At the MEAM (force field) level, Fe2CoNi (P4mm, tetragonal) shows a lowest optical phonon at the zone centre (negative if imaginary) of 74.37 cm⁻¹.
At the PBEsol level, ordered Hf0.25Zr0.75O2 (I-42m, tetragonal) shows a lowest optical phonon at the zone centre (negative if imaginary) of 85.30 cm⁻¹, a mean electronic relative permittivity of 5.481, a long-wavelength refractive index (mean over directions) of 2.341 and a birefringence (extraordinary less ordinary index) of -0.121.
At the PBEsol level, In2Si2O7 (C2/m, monoclinic) (at 6 GPa) shows a lowest optical phonon at the zone centre (negative if imaginary) of 108.8 cm⁻¹ and a mean electronic relative permittivity of 3.431.
At the r2SCAN level, trigonal Te (P3221) shows a lowest optical phonon at the zone centre (negative if imaginary) of 82.21 cm⁻¹.